DFT results

With r²SCAN, we obtain for WNbTaTi (F-43m) a reflectivity at 450 nm of 49 %, a reflectivity at 550 nm of 48 %, a reflectivity at 633 nm of 49 % and a reflectivity at 650 nm of 50 %.
Calculations on Na2SrLaF8 (I-4m2) with HSE06 yield a computed bandgap of 0.00 eV.
Calculations on Sn2PdCa (Cmcm) with r²SCAN yield a total DOS at the Fermi energy calculated with SOC of 0.31 per eV per atom.
With r²SCAN, we obtain for GaZn3Pt4La2 (P-4m2) a partial DOS of La 5d states at E_F per eV and La atom of 0.80, a partial DOS of La 4f states at E_F per eV and La atom of 0.10, a partial DOS of Pt 5d states at E_F per eV and Pt atom of 0.19, a partial DOS of Zn 3d states at E_F per eV and Zn atom of 0.011, a partial DOS of Ga 4s states at E_F per eV and Ga atom of 0.069 and a partial DOS of Ga 4p states at E_F per eV and Ga atom of 0.69.
Calculations on YFe2CmO6 (Pmc2_1) with r2SCAN+U yield a computed bandgap of 2.54 eV.
Calculations on RbTlCuBr6 (P1) with r2SCAN+rVV10 yield a separation of the two highest valence bands in the VBM spin channel of 0.15 eV.
With r2SCAN+rVV10, we obtain for InNaK2Cl4 (P2/m) an n-type DOS effective mass of 0.76 m_0, a conduction band effective density of states N_c at room temperature of 1.7e+19 per cm³, an energy offset of the second conduction band from the first of 1.05 eV, a m_h* of 3.7 m_0, a hole DOS effective mass of 4.1 m_0 and a N_v at room temperature of 2.1e+20 per cm³.
Calculations on InTlF3 (I4/mmm) with r²SCAN yield an effective mass of electrons in the (001) plane of 1.1 m_0 and an electron effective mass along the c axis of 0.76 m_0.
Calculations on Gd5CuBi3 (P63/mcm) with r2SCAN+rVV10 yield an absolute value of eQV_zz/h at the bismuth nucleus of 113 MHz and a highest nuclear quadrupole resonance frequency of bismuth of 18.5 MHz.
With r²SCAN, we obtain for Al11NbCa (C2/m) an unscreened intraband plasma energy of 4.35 eV, an unscreened plasma energy (minimum over polarisation directions) of 3.47 eV, a lowest plasmon energy ħω_pl of 15.54 eV, a −Re(ε)/Im(ε) at a wavelength of 633 nm of 0.35, a solar absorptance α_s (opaque) of 30 % and a luminous transmittance of a 10 nm thick film of 11 %.
With r²SCAN, we obtain for CaMgZn2Al (I-4m2) a modulus of elasticity in shear of 26.2 GPa, a Young modulus of 67.7 GPa, a Poisson's ratio (μ) of 0.29, a crystal density of 3.59 g/cc, a bulk modulus under hydrostatic loading of 54.4 GPa and a universal anisotropy factor A_U of 0.69.
Calculations on Y3Ni4In2 (C2/m) with r²SCAN yield a reflectivity at 450 nm of 51 %, a reflectivity at 550 nm of 54 %, a reflectivity at 633 nm of 55 % and a reflectivity at 650 nm of 55 %.